Calculated properties

Sr2Pt2In (C2/c), r2SCAN structure, axes b < c < a; PBEsol + Boltzmann transport with a constant relaxation time (remark: the same calculation in r2SCAN missed its lab check on Hall coefficients for a constant mean free path; a component's sign depends on the scattering that is assumed); direction-averaged ordinary low-field Hall coefficient RH at 295 K (negative for electrons) -7.81 ×10⁻¹⁰ m³/C
gas-phase reaction BMe2(tBu) → BHMe2 + Me2C=CH2; transition-state theory on PBE0-D3(BJ) (remark: not checked against measurements); common logarithm of the unimolecular rate coefficient in the high-pressure limit (s⁻¹), 200 °C -2.4; common logarithm of the unimolecular rate coefficient in the high-pressure limit (s⁻¹), 300 °C 0.1; common logarithm of the unimolecular rate coefficient in the high-pressure limit (s⁻¹), 400 °C 1.8
gas-phase reaction VO(NEt2)3 → VO(NEt2)2 + NEt2; a collision-limit estimate on ωB97M-V//PBE0-D3(BJ) (remark: not checked against measurements); log10 of the upper limit to the high-pressure-limit rate constant (s⁻¹) at 200 °C -8.3; log10 of the upper limit to the high-pressure-limit rate constant (s⁻¹) at 300 °C -3.2; log10 of the upper limit to the high-pressure-limit rate constant (s⁻¹) at 400 °C 0.4
gas-phase reaction Zn(SiMe3)2 → Zn(SiMe3) + SiMe3; PBE0-D3(BJ); d_reactant(Zn-Si), leaving ligand 2.398 Å; total Wiberg-Mayer bond order to the leaving ligand 0.54; relaxed force constant (1/compliance constant) of the scissile bond 119 N/m; net charge on the dissociating ligand in the undissociated reactant from Bader analysis -0.11 e; bond snapping energy (electronic, unrelaxed fragments) 260 kJ mol⁻¹
Pca2_1 ZrO2 (010) slab in vacuum (6 cation layers), polar axis c, 2×1 cell, bare; r2SCAN+rVV10 (remark: not checked against measurements); surface energy per unit area (mean of both faces) 1.96 J/m^2; total energy relative to the bulk m-phase (P21/c) 581.9 meV per cation; bulk energy of the parent phase with respect to monoclinic P21/c bulk 34.8 meV per cation; absolute electrostatic potential energy difference between the vacuum regions on either side of the slab 0.00 eV
Ru(0001)-(2×2) with 0.25 ML of O in hcp sites, surface Ru atom (bonded to 9 Ru, and to O and C of the adsorbate; 1.2 Å below the adsorbate-free surface's top heavy atom; one of 2 alike) beside the adsorbed product of the step Ru(dmbd)(CO)3 → C9H9O3Ru* + H* (Ru(dmbd)(CO)3 dissociates at a C-H bond of one of the diene's methyls; dmbd = 2,3-dimethylbutadiene), coverage 0.99 per nm²; PBEsol ΔSCF on r2SCAN+rVV10 geometries (remark: its lab check passed, but had no case like this; the product may have lower forms); binding energy of the Ru 3d5/2 photoemission line (zero at the Fermi level, calibrated using one measured line) 279.87 eV; Ru 3d5/2 chemical shift referenced to the substrate's own Ru 3d5/2 line -0.12 eV
amorphous InGaZnO4 (cooled at 270 K/ps), O atom (neighbours Zn at 1.93 Å (which has 4 O), In at 2.09 Å (4 O), In at 2.13 Å (5 O); 2.8 Å from the defect) at an O vacancy (charge +1; the missing O was bonded to 2 In and 1 Ga; nearest metals Ga at 2.0 Å, In at 2.3 Å, In at 2.6 Å, Zn at 2.8 Å and In at 3.1 Å); LAK on r2SCAN geometries (remark: a learned potential made the glass; this form is never the stable one in HSE06); s contribution to the local spin moment in the PAW sphere 0.005 electrons; p-orbital spin population in the atom's PAW sphere 0.042 electrons
Ir(acac)2 adsorbed on Si-terminated IrSi(011) (axes b < a < c), acac: acetylacetonate; rev-vdW-DF2; d_min(Ir–Si), adsorbate Ir to surface Si 2.25 Å; shortest bond from adsorbate Ir to surface Ir 2.65 Å; d_min(O–Si), adsorbate O to surface Si 1.71 Å; longest C-C bond length in the adsorbate 1.50 Å; longest C–O bond in the adsorbed species 1.33 Å; longest Ir–O bond in the adsorbed species 2.11 Å
HfO2 (Pca21), Mo on Hf's site; DFT (r2SCAN); distance between Mo and its nearest neighbor O in the 0 charge state 2.04 Å; magnitude of the Mo displacement from its lattice site for defect charge 0 0.05 Å; distance between Mo and its nearest neighbor O in the -1 charge state 2.07 Å; magnitude of the Mo displacement from its lattice site for defect charge -1 0.23 Å; distance between Mo and its nearest neighbor O in the -2 charge state 2.09 Å; magnitude of the Mo displacement from its lattice site for defect charge -2 0.45 Å
gaseous tungsten hexafluoride (WF6), W atom (bonded to 6 F), isolated molecule; HSE06 ΔSCF on r2SCAN+rVV10 geometries (remark: its lab check passed, but lacked some of these elements; its calibration, in a metal, may not carry over; functionals disagree widely; less sure for a transition metal in a compound); vacuum-referenced W 4f7/2 core-level binding energy calibrated against one experimental peak 46.72 eV
gaseous BF3(NHMe2), name: (dimethylamine)trifluoroboron; ωB97M-V//ωB97X-D3(BJ) (remark: not checked against measurements; unsure, as CCSD(T) disagrees); vertical ionization energy 12.11 eV
gas-phase reaction Ti(N(CH3)2)3Cp → Ti(N(CH3)2)3 + Cp; ωB97M(2)//PBE0-D3(BJ) (remark: not checked against measurements); ΔH_298K of reaction 364.1 kJ mol⁻¹
Rh (rhodium) (Fm-3m), F interstitial at the (111) ISF; DFT (r2SCAN) (remark: not checked against measurements); defect–fault interaction energy at the energetically preferred fault site, negative if attractive -0.033 eV
HfSiO4 (hafnium silicate) (I41/amd), H_i–H_i center, in its lowest form at each charge; hybrid DFT (HSE06) (remark: the pair may not be bound; not checked against measurements); V_rel (q = +2, EF = VBM) 4.3 Å^3; relaxation volume (charge state +2, electron reservoir at the CBM) 12.2 Å^3; formation energy shift per percent of tensile biaxial (001) strain, q = +2, at EF = EV -80 meV/%; minimum ∂E_form/∂ε over orientations, uniaxial tension along [100] with lateral relaxation, charge state +2, Fermi level at Ev -106 meV/%; max ∂E_form/∂ε for [100] uniaxial stress, tension positive, maximum taken over orientations, charge state q = +2, εF = VBM 30 meV/%
polar orthorhombic (space group No. 29) HfO2 co-substituted with Al (6.25% of cation sites) and Ti (3.12% of cation sites) plus compensating O-site vacancies (1.56% of O sites), stress-free, one quasi-random Hf29Al2TiO63 cell, uniform polarization reversal through the tetragonal structure; DFT (LDA) (remark: the same calculation in r2SCAN+rVV10 missed its lab check; the tetragonal structure is distorted; real films switch at far lower fields); intrinsic coercive field for forward switching, from the steepest slope of the energy path 9.0 MV/cm; intrinsic coercive field from max. dE/dP along the path, backward switching 11.6 MV/cm
zinc-blende GaAs (F-43m), Ir on Ga's site; r2SCAN with HSE06 band edges (remark: unreliable, as a larger cell changes the relaxation energy greatly); mean energy of the phonons coupled to electron capture by a center of charge +1 20 meV